NaCl-type barium polonide by the relaxation of a second structure type (r²SCAN+rVV10) => calculated functional's gap in the zinc-blende form 2.31 eV